Calculated properties

| compound | space group | case | theory | remark | effective mass of electrons [mₑ] |
|---|---|---|---|---|---|
| yttrium indium nitride (YIn4N5) | I4/m, No. 87 | - | DFT (PBEsol) | - | 0.11 |
| PbGeTi2O6 | I4mm, No. 107 | -3% (001) biaxial strain, out-of-plane dimension fixed | DFT (PBE) | doubtful | 1.35 |
| ordered Mg0.5Cd0.5WO4 | P2, No. 3 | - | TPSS | - | 2.39 |
| ordered Ga0.5Al0.5As0.875Sb0.125 | Pm, No. 6 | -3% axial strain along [001] at fixed cross-section | PBE+D4 | - | 0.08 |
| ordered Sc0.25Al0.25Ga0.5N | Pm, No. 6 | - | DFT (PBE) | - | 0.27 |
| RbBe2BO3F2 | R32, No. 155 | -1% [0001] uniaxial strain | DFT (PBEsol) | - | 0.54 |
| BiSbI6 | - | sheet | revPBE | - | 0.67 |
| gold scandium tin oxide (AuScSn2O6) | Pmm2, No. 25 | - | GLLB-SC | - | 0.33 |
| ordered CaSn0.5Ge0.5F4 | P4mm, No. 99 | - | DFT-LDA | - | 0.73 |
| ordered In0.5Ga0.5AlS3 | R3, No. 146 | - | DFT (PBEsol) | doubtful | 0.14 |
| ordered Sc0.5In0.5N | C2/m, No. 12 | (001) in-plane biaxial strain of +1% | DFT (PBEsol) | doubtful | 0.17 |
| ordered SrHf0.5Ti0.5O3 | P4/mmm, No. 123 | +3% axial strain along [100] at fixed cross-section | DFT (PBEsol) | - | 0.63 |
| Na2Zn2CSe | P4mm, No. 99 | +2.4% axial strain along [001] at fixed cross-section | vdW-DF-cx | - | 0.12 |
| CsPt2Se3 | R-3m | +2% biaxial strain in the (10-10) plane | DFT-LDA | - | 0.35 |
| ordered SnZr0.5Ti0.5O3 | P4mm, No. 99 | - | mBJ | - | 1.29 |
| ordered Ba0.5Sr0.5HfO3 | P4/mmm, No. 123 | - | PBE+D3(BJ)-ATM | - | 0.48 |